DFT results

When RbSnS4 (phase not stated) is measured, the band gap is 2.16 eV. When RbSnS4 (P21/c) is calculated with HSE, the theoretical Eg (direct) is 2.42 eV, the theoretical Eg (with SOC) is 2.37 eV and the theoretical direct gap Eg,dir with spin-orbit coupling included is 2.42 eV.